At the DFT-HSE06 level, Mg<sub>3</sub>Te<sub>4</sub>Zn (space group #121) shows a calculated E<sub>g</sub>^dir of 2.92 eV, a calculated SOC-corrected band gap of 2.63 eV, a density of 4.13 g/cm³ and a signed distance to the hull of all other phases (positive above) of 10 meV per atom.
According to DFT-HSE06, B<sub>2</sub>Ca<sub>3</sub>O<sub>6</sub> (space group #58) has a calculated E<sub>g</sub>^dir of 6.20 eV.